Calculated properties

In replacing Hf near the interface of an amorphous HfO2 layer on amorphous InGa3Zn2O8, 1.8 Å from interface 1 in a-HfO2, coordinated by 6 O by r2SCAN meta-GGA (remark: one site in one model; a metastable level in HSE06; involves a charge at which the stack's own anions bond to each other; the same calculation in HSE06 missed its lab check) → thermodynamic charge-state transition energy (+1/0) measured from the valence band top of amorphous InGa3Zn2O8 1.08 eV